Pnma Fe3C(011) on R-3c LaAlO3(11-20) by r2SCAN+rVV10 -> shortest interfacial contact distance 2.01 Å, interfacial dipole energy 0.38 eV